DFT results

When Sc3Co2Ga (P4/mmm) (-2.4% uniaxial strain along [001]) is calculated with WC, the magnetic moment per atom is 0.13 μ_B/atom.

When Pd5Mn (Cmmm) is calculated with PBEsol, the magnetic moment per atom is 0.81 μ_B/atom.

We ran r²SCAN+rVV10 on VSn2I6 (C2/m) and found that its magnetic moment per atom is 0.33 μ_B/atom.

We ran r²SCAN+SOC on AlFe$_{3}$ (#225) (+3.6% biaxial strain in the (111) plane, other dimensions held) and found that its magnetic moment per atom is 1.94 μ_B/atom. Measurements on unstrained AlFe3 (Fm-3m) find a saturation moment per atom of 1.3 μB.

When FeWV$_{2}$Ta$_{2}$ (#99) is calculated with PBEsol+SOC, the magnetic moment per atom is 0.04 μ_B/atom.

When NiMoO3 (R-3) (+2% biaxial strain in the (0001) plane) is calculated with LDA (VWN), the magnetic moment per atom is 0.18 μ_B/atom.

We ran rSCAN on RuLaSr$_{2}$O$_{6}$ (#148) (remark: not the ground state) and found that its magnetic moment per atom is 0.30 μ_B/atom.

When AgCu$_{2}$Ni (#10) is calculated with r²SCAN, the magnetic moment per atom is 0.11 μ_B/atom.